## MgZn3SSe3 [#156]
HSEsol results
calculated smallest direct gap: 2.546 eV

## PbO2 (lead dioxide) [#62], Te(Pb) defect, substituted fraction x = 1/8
PBEsol results
density of states within about 0.4 eV of the Fermi level: 0.141 states/eV per atom

## Cd3ZnSTe3 [#38]
vdW-DF-cx results
remark: doubtful: it includes the strain energy of another functional's geometry
formation energy: -0.4 eV per atom

## Ta3TiC3Si [Cm]
r2SCAN results
bulk modulus: 140 GPa

## ytterbium cobalt nickel silicide (YbCoNiSi2) [#22]
TM results
remark: doubtful: it includes the strain energy of another functional's geometry
energy of mixing from YbNi2Si2 and YbCo2Si2 in the I4/mmm structure: 15.13 meV/atom

## intermetallic La5CoAu2(100) surface [#55], d_slab = 4.5 Å
HSE06 results
work function: 2.6 eV

## vanadium silver gallium carbide (V4AgGaC2) [#187], B(C) defect, substituted fraction x = 1/8
BEEF-vdW results
density of states within about 0.4 eV of the Fermi level: 0.637 states/eV per atom

## UNI [P4/nmm], sheet, 2 layers
r²SCAN+D3(BJ) results
remark: doubtful
work function: 4.4 eV

## Si2GeSn [Ama2], (100) surface, 10.0 Å film, hydrogen-capped
HLE17 results
ionization energy: 5.9 eV

## intermetallic SrCa2Pd2 [#127], Pt(Pd) defect, substituted fraction x = 1/12
r2SCAN results
density of states within about 0.4 eV of the Fermi level: 0.402 states/eV per atom

## Ti3VC2P2(11-20) surface [#156], d_slab = 4.7 Å
r2SCAN results
work function: 4.2 eV

## intermetallic ScNi4Ga [#65]
LDA results
density of states within about 0.4 eV of the Fermi level: 0.695 states/eV per atom